DFT results

rev-vdW-DF2 run on atomic Al adsorbed on Al-terminated Al3Ta(110) precovered with 9.3 C per nm², 1.4 nm² cell (remark: the surface itself rearranges; the layer has a lower arrangement that the search missed; the search may have missed a lower arrangement of the layer; may include a further rebuilding of the surface) finished: ΔΦ (after minus before adsorption) = 0.22 eV, highest harmonic wavenumber of the adsorbate = 380 cm-1
rev-vdW-DF2 run on adsorbed Cl atom on the mixed Co–Si termination of CoSi(100) in the presence of preadsorbed O (10.2 atoms nm⁻²), 1.17 nm² cell (remark: the surface itself rearranges; the layer rearranges into a lower form than its reference; may include a further rebuilding of the surface) finished: ΔΦ (after minus before adsorption) = 0.11 eV
rev-vdW-DF2 run on TiF2 adsorbed on Al-terminated Al3Ti(110) precovered with 10.7 C per nm², 1.4 nm² cell (remark: the surface itself rearranges; the layer rearranges into a lower form than its reference; an adsorbed state may be short-lived; the layer has a lower arrangement that the search missed; may include a further rebuilding of the surface) finished: ΔΦ (after minus before adsorption) = 0.17 eV, highest harmonic wavenumber of the adsorbate = 465 cm-1
rev-vdW-DF2 run on CH₂CH₂NCH₂ adsorbate on Ni₂Al₃(10-11), Al-terminated finished: change in work function due to adsorption of one adsorbate per 1.21 nm² = -0.17 eV, highest harmonic wavenumber of the adsorbate = 2942 cm-1
rev-vdW-DF2 run on atomic Al adsorbed on Al/Rh-terminated RhAl(110) precovered with 15.8 Al per nm², 1.01 nm² cell (remark: the surface itself rearranges) finished: ΔΦ (after minus before adsorption) = 0.12 eV, highest harmonic wavenumber of the adsorbate = 210 cm-1
rev-vdW-DF2 run on AlH2(N(CH3)3) adsorbed on Al/Cu-terminated η2-CuAl(001) (axes b < c < a) finished: change in work function due to adsorption of one adsorbate per 1.23 nm² = -1.20 eV, highest harmonic wavenumber of the adsorbate = 3048 cm-1
rev-vdW-DF2 run on adsorbed CH₃C(C)NC on CoAl(110) (mixed Al/Co termination, Al precoverage 14.3 nm⁻²), 0.91 nm² cell finished: ΔΦ (after minus before adsorption) = 0.02 eV, highest harmonic wavenumber of the adsorbate = 3027 cm-1